Simulation summary

Calculations on Al2SSe2 in Cc with DFT-PBEsol yield an isotropic shear modulus μ (Hill approximation) of 21.76 GPa, an E_VRH of 53.00 GPa, a polycrystalline Poisson's ratio ν (Hill average) of 0.218, a longitudinal sound velocity v_l (polycrystalline) of 4.193 km/s and an aggregate shear-wave velocity V_S of 2.518 km/s.
With PET-OMAD-S (machine-learned potential), we obtain for half-Heusler TiIrAs in F-43m an isotropic shear modulus μ (Hill approximation) of 49.03 GPa, an E_VRH of 133.0 GPa, a C11 of 197.0 GPa, a C12 of 132.9 GPa, a C44 of 65.16 GPa and a polycrystalline Poisson's ratio ν (Hill average) of 0.356.
With PET-MAD-S 1.6 (machine-learned potential), we obtain for W₂Al in I4/mcm, #140 an isotropic shear modulus μ (Hill approximation) of 126.1 GPa, an E_VRH of 318.9 GPa, a C11 of 351.5 GPa, a C12 of 201.7 GPa, a C13 of 119.7 GPa and a C33 of 440.2 GPa.
Calculations on BaBiPO₆ in P312, #149 with DFT-PBEsol yield an isotropic shear modulus μ (Hill approximation) of 41.01 GPa, an E_VRH of 108.3 GPa, a C11 of 206.8 GPa, a C12 of 110.0 GPa and a C13 of 51.59 GPa.
With SevenNet-0 (machine-learned potential), we obtain for Ca₂SnSe₂S₂ in Pbam, #55 an isotropic shear modulus μ (Hill approximation) of 16.47 GPa, an E_VRH of 40.61 GPa, a highest zone-center phonon frequency of the computed cell of 246.0 cm^-1, a Ca₂SnS₄–Ca₂SnSe₄ mixing energy (Pbam endmembers as reference) of -23.28 meV atom⁻¹, a polycrystalline Poisson's ratio ν (Hill average) of 0.233 and a longitudinal sound velocity v_l (polycrystalline) of 3.456 km/s.
With PET-MAD-S 1.6 (machine-learned potential), we obtain for Mg₃RhAg₂ in P4/mmm, #123 an isotropic shear modulus μ (Hill approximation) of 42.04 GPa, an E_VRH of 106.9 GPa, a C11 of 124.4 GPa, a C12 of 55.15 GPa, a C13 of 63.79 GPa and a C33 of 91.39 GPa.
Calculations on BaSWO₆ in P3, #143 with PET-OMAD-S+D3(BJ) (machine-learned potential) yield an isotropic shear modulus μ (Hill approximation) of 20.43 GPa, an E_VRH of 53.99 GPa, a C11 of 89.79 GPa, a C12 of 58.17 GPa, a C13 of 35.41 GPa and a C33 of 50.68 GPa.
With SevenNet-0 (machine-learned potential), we obtain for AuAlSeS in P2, #3 an isotropic shear modulus μ (Hill approximation) of 24.51 GPa, an E_VRH of 64.98 GPa, a highest zone-center phonon frequency of the computed cell of 355.5 cm^-1, an AuAlS₂–AuAlSe₂ mixing energy (P2/c endmembers as reference) of 7.519 meV atom⁻¹, a polycrystalline Poisson's ratio ν (Hill average) of 0.326 and a longitudinal sound velocity v_l (polycrystalline) of 3.782 km/s.